Ti4IrRh3Sb4 in P-43m, #215 by PET-OMAD-S (machine-learned potential) -> formation energy -0.83 eV per atom
AgCu in Amm2 by PBEsol -> formation energy 0.39 eV per atom
Al5N2PAs2 in R3m, #160 by PET-OMAD-S (machine-learned potential) -> formation energy -0.51 eV per atom
CuHg2GaTe4 in I-42m by LAK (remark: doubtful: it includes the strain energy of another functional's geometry) -> formation energy -0.18 eV per atom
TiSiN2O in Cc, #9 by r²SCAN -> formation energy -1.93 eV per atom
ZrTi2Al4 in I4/mmm, #139 by r2SCAN+rVV10 -> formation energy -0.49 eV per atom
KBr3 in R-3m, #166 by PET-OMAD-S (machine-learned potential) -> formation energy -1.03 eV per atom
BaMgPtO3 in C2/m by r²SCAN -> formation energy -1.94 eV per atom
Cu2HgSnSSe3 in Cm, #8 by r2SCAN+rVV10 (remark: doubtful: it includes the strain energy of another functional's geometry) -> formation energy -0.35 eV per atom
Na2HgSiS3Se in Cm, #8 by SevenNet-0 (machine-learned potential) -> formation energy -0.74 eV per atom
Ta2Co in I4/mcm by MACE-MPA-0 (machine-learned potential) -> formation energy -0.26 eV per atom
Rh2PdSb in I4/mmm, #139 by HSE06 (remark: doubtful: it includes the strain energy of another functional's geometry) -> formation energy -0.46 eV per atom
TiSiC2 in P-4m2 by PBEsol -> formation energy -0.04 eV per atom
CuGa2AsSeS in C222_1, #20 by r2SCAN+D3(BJ) -> formation energy -0.57 eV per atom
MgK2ZnH4F2 in I4/mmm, #139 by PBEsol -> formation energy -1.10 eV per atom
InF3 in R-3c by LDA (remark: doubtful: it relaxed to a cell whose proportions differ from the given one's by over 8%) -> formation energy -2.68 eV per atom; vs measured: formation enthalpy -1189 kJ/mol
InSbF6 in C2/m, #12 by r2SCAN+D3(BJ)-ATM (remark: doubtful: it includes the strain energy of another functional's geometry) -> formation energy -2.55 eV per atom
Rb2HgSe in Fm-3m, #225 by PET-MAD-S 1.6 (machine-learned potential) -> formation energy -0.89 eV per atom
Sr4MgTe5 in I4/mmm, #139 by r²SCAN -> formation energy -1.78 eV per atom
Ti3Ir2NiZn3 in P-62m, #189 by r²SCAN -> formation energy -0.58 eV per atom
CdZnHg2SeTe3 in Cm, #8 by r²SCAN -> formation energy -0.40 eV per atom
CsPH2 in Imm2, #44 by RPA@r2SCAN -> formation energy -0.36 eV per atom
ZrAgSn in F-43m by PBEsol -> formation energy -0.14 eV per atom
GaAl2B2As5 in R3m, #160 by HSE06 -> formation energy -0.19 eV per atom